Simulation summary

[hybrid DFT (HSE06)] triclinic C₉H₇CrO₃ (P1̄): calculated band gap = 3.01 eV
[hybrid DFT (HSE06)] monoclinic Tl₃Y₂NpTe₆ (C2/m): calculated band gap = 1.08 eV
[DFT (r2SCAN)] orthorhombic NaP₅ (Pnma): calculated band gap = 1.59 eV
[hybrid DFT (HSE06)] triclinic RbGaSi₃O₈ (P1̄): calculated band gap = 6.50 eV
[hybrid DFT (HSE06)] orthorhombic Ag₂O (Ibam): calculated band gap = 0.91 eV; vs measured: Ag2O (Pn-3m): band gap 1.46 eV (p-type)
[hybrid DFT (HSE06)] monoclinic MgNiI₄ (P2/m): calculated band gap = 2.61 eV
[hybrid DFT (HSE06)] tetragonal Sr₄SnRuO₈ (P4/mmm): calculated band gap = 0.00 eV
[DFT (r2SCAN)] TaNbPdPt (P4mm): calculated band gap = 0.00 eV